| Crystal | System | Functional | Remark | Result |
|---|---|---|---|---|
| bare noncrystalline HfO2 | tetrakis(dimethylamido)hafnium adsorbed on a full inhibitor layer of butanethiol (bound by BuSH → C4H9S* + H*; 0.8 per nm²), cell footprint 1.19 nm², gas pressure set to 10 Pa | transition-state theory on HSE06-D3(BJ)//r2SCAN+rVV10 | not checked against measurements; one patch of a glass that a learned potential made; with estimated vibrations | log10 of the equilibrium fractional coverage by the intact molecule at 250 °C, ignoring reactions 0.0 |
| non-crystalline Al2O3 with an areal fluorine density of 7.2 atoms nm⁻² | bis(ethylcyclopentadienyl)ruthenium adsorbed on a full inhibitor layer of (dimethylamino)trimethylsilane (bound by SiMe3(NMe2) → SiMe3(NMe2)*; 0.9 per nm²), cell footprint 1.11 nm², gas pressure set to 10 Pa | transition-state theory on r2SCAN+rVV10 | not checked against measurements; crowded by its periodic images; one patch of a glass that a learned potential made; the slab has a lower form; with estimated vibrations | log10 of the equilibrium fractional coverage by the intact molecule at 250 °C, ignoring reactions -5.2 |
| bare Cu(111) | (cyclopentadienyl)tris(dimethylamido)hafnium adsorbed on a full inhibitor layer of butyltrihydroxysilane (bound by Si(nBu)(OH)3 → SiC4H11O3* + ½ H2; 5.4 per nm²), 1.48 nm² cell, gas at 10 Pa | transition-state theory on r2SCAN+rVV10 | not checked against measurements; the reference layer relaxed to a lower form; with estimated vibrations | log10 of the equilibrium fractional coverage by the intact molecule at 250 °C, ignoring reactions -10.5 |
| pristine Ru(0001) | tricarbonyl(trimethylenemethane)ruthenium adsorbed on a full inhibitor layer of pinacolborane (bound by HBpin → BC6H12O2* + ½ H2; 2.5 per nm²), cell footprint 1.57 nm², gas pressure set to 10 Pa | transition-state theory on rev-vdW-DF2//r2SCAN+rVV10 | not checked against measurements; with estimated vibrations | log10 of the equilibrium fractional coverage by the intact molecule at 250 °C, ignoring reactions -11.0 |
| clean TiN(100) | MoCl5 adsorbed on a full inhibitor layer of isopropanol (bound by iPrOH → C3H7O* + ½ H2; 5.0 per nm²), less one molecule per cell,, cell footprint 1.78 nm², gas pressure set to 10 Pa | transition-state theory on optB88-vdW//r2SCAN+rVV10 | not checked against measurements; with estimated vibrations | log10 of the equilibrium fractional coverage by the intact molecule at 400 °C, ignoring reactions 0.0 |
| amorphous SiO2 with 4.1 OH per nm² | dicarbonyl(cyclopentadienyl)cobalt adsorbed on a full inhibitor layer of acetic acid (bound by AcOH + OH* → C2H3O2* + H2O; 3.4 per nm²), less one molecule per cell,, 1.45 nm² cell, gas at 10 Pa | transition-state theory on HSE06-D3(BJ)//r2SCAN+rVV10 | not checked against measurements; one patch of a glass that a learned potential made; the slab has a lower form; with estimated vibrations | log10 of the equilibrium fractional coverage by the intact molecule at 250 °C, ignoring reactions -7.5 |
| pristine Mo(110) | MoF6 adsorbed on a full inhibitor layer of butanal (bound by butanal → C4H7O* + ½ H2; 5.9 per nm²), cell footprint 1.54 nm², gas pressure set to 10 Pa | transition-state theory on r2SCAN+rVV10 | not checked against measurements; each molecule is taken to wait as the bound ion; the adsorbed precursor is ionized, so this holds only at about one per cell; with estimated vibrations | log10 of the equilibrium fractional coverage by the intact molecule at 400 °C, ignoring reactions -0.1 |
| pristine W(110) | bis(ethylcyclopentadienyl)ruthenium adsorbed on a full inhibitor layer of aniline (bound by aniline → C6H6N* + ½ H2; 2.7 per nm²), less one molecule per cell,, cell footprint 1.48 nm², gas pressure set to 10 Pa | transition-state theory on optB88-vdW//r2SCAN+rVV10 | not checked against measurements; with estimated vibrations | log10 of the equilibrium fractional coverage by the intact molecule at 250 °C, ignoring reactions -3.8 |
| amorphous Si3N4 with 4.3 NH2 and 4.3 NH per 100 Å² of surface | bis(acetylacetonato)dicarbonylruthenium adsorbed, cell footprint 2.33 nm², gas pressure set to 10 Pa | transition-state theory on HSE06-D3(BJ)//r2SCAN+rVV10 | not checked against measurements; one patch of a glass that a learned potential made; the slab has a lower form | log10 of the equilibrium fractional coverage by the intact molecule at 250 °C, ignoring reactions -5.4 |
| amorphous WO3 with 4.1 OH per nm² (a model of tungsten's native oxide) | MoCl5 adsorbed on a full inhibitor layer of 3-hexyne (bound by hexyne + H* → C6H11*; 2.7 per nm²), less one molecule per cell,, 1.46 nm² cell, gas at 10 Pa | transition-state theory on rev-vdW-DF2//r2SCAN+rVV10 | not checked against measurements; one patch of a glass that a learned potential made; with estimated vibrations | log10 of the equilibrium fractional coverage by the intact molecule at 400 °C, ignoring reactions -9.4 |
| NH2/H-terminated Si(100)-(2×1) (one of each per dimer, all NH2 on the same side of the dimer row) | tricarbonyl(trimethylenemethane)ruthenium adsorbed on a full inhibitor layer of butanethiol (bound by BuSH + NH2* → C4H9S* + NH3; 3.4 per nm²), cell footprint 1.18 nm², gas pressure set to 10 Pa | transition-state theory on HSE06-D3(BJ)//r2SCAN+rVV10 | not checked against measurements; with estimated vibrations | log10 of the equilibrium fractional coverage by the intact molecule at 250 °C, ignoring reactions -9.9 |
| bare Co(0001) | dicobalt hexacarbonyl tert-butylacetylene adsorbed, 1.47 nm² cell, gas at 10 Pa | transition-state theory on optB88-vdW//r2SCAN+rVV10 | not checked against measurements | log10 of the equilibrium fractional coverage by the intact molecule at 250 °C, ignoring reactions 0.0 |
| disordered RuO2 layer on Ru(0001), with 3.8 OH per nm² (a model of ruthenium's native oxide) | tetrakis(dimethylamido)hafnium adsorbed on a full inhibitor layer of butanethiol (bound by BuSH + OH* → C4H9S* + H2O; 3.8 per nm²), cell footprint 1.57 nm², gas pressure set to 10 Pa | transition-state theory on r2SCAN+rVV10 | not checked against measurements; its electronic state is in doubt; one patch of a glass that a learned potential made; with estimated vibrations | log10 of the equilibrium fractional coverage by the intact molecule at 250 °C, ignoring reactions -5.0 |
| clean c-TaN(100), distorted | (dimethylamino)trimethylsilane adsorbed, cell footprint 1.54 nm², gas pressure set to 10 Pa | transition-state theory on optB88-vdW//r2SCAN+rVV10 | not checked against measurements; a structure isn't fully relaxed; its electronic state is in doubt; the ideal slab's distortion is peculiar to this cell | log10 of the equilibrium fractional coverage by the intact molecule at 250 °C, ignoring reactions -4.7 |